Computed values

formula; symmetry; functional; remark; heat of formation [eV per atom]; observed
Ti2NiSi6; I4/mmm; PET-OMat-S (machine-learned potential); -; -0.35; -
monoclinic ordered Sc₀.₈In₀.₂N; C2/m; DFT-PBE; doubtful: it includes the strain energy of another functional's geometry; -1.65; -
cubic InZnGe; F4̄3m; DFT-PBEsol; -; 0.19; -
L21 SnCuNi₂; -; DFT-PBE; -; -0.09; -
trigonal HgPb₂SeTe₂; P3̄m1; r2SCAN+SOC; -; -0.32; -
orthorhombic Ni₉Pt₂Pd; Cmmm; DFT-PBE; -; -0.04; -
cubic WO₃ (tungstic oxide); Im3̄; DFT-PBEsol; -; -2.14; WO3 (P21/c): formation enthalpy -195.7 kcal/mol (298 K)
InGa3Al2N6; P3m1; MACE-MPA-0 (machine-learned potential); -; -0.69; -
TiSnO4; Pnc2; DFT-PBE; -; -2.32; -
tetragonal ordered In₀.₂Ga₀.₈As; I4̄; DFT-r2SCAN; -; -0.44; -
tetragonal InYLi₂O₄; I4̄m2; DFT-PBEsol; -; -2.36; -
CdSiCTe; P3m1; MACE-MPA-0 (machine-learned potential); -; 0.59; -
orthorhombic GaSbTe₃; Immm; DFT-r2SCAN; doubtful: it includes the strain energy of another functional's geometry; -0.08; -
orthorhombic Si₃NbC₄; Cmmm; DFT-r2SCAN; -; 0.40; -
tetragonal Ru₂BiRbO₆; P4/mmm; revPBE; doubtful: it includes the strain energy of another functional's geometry; -0.88; -
hexagonal MoC (molybdenum monocarbide); P6₃/mmc; r2SCAN+rVV10; doubtful: it includes the strain energy of another functional's geometry; -0.03; MoC (phase not stated): formation enthalpy -28.5 kJ/mol (298.15 K)